When an In atom (with a share of the trapped electrons; neighbours O at 2.10, 2.17, 2.23 and 2.36 Å; nearest metal In at 2.80 Å; 4.63 Å from the defect) at interstitial H (charge -1; as a hydroxyl; nearest metals Ga at 2.4 Å, In at 2.6 Å, In at 2.8 Å, Ga at 2.8 Å and In at 2.8 Å) in amorphous InGaZnO4 of low density (5.53 g/cm³) is calculated with r2SCAN meta-GGA (remark: such values missed their lab check, which had only other elements; a learned potential made the glass; the structure isn't a minimum in HSE06; metals trap two of the electrons, and in HSE06 such forms are almost never as stable as charge +1; includes a lasting rearrangement of the glass; the sign means little, as η is near 1), the ¹¹⁵In quadrupole coupling C_Q (eQV_zz/h) is -237 MHz and the ηQ is 0.92.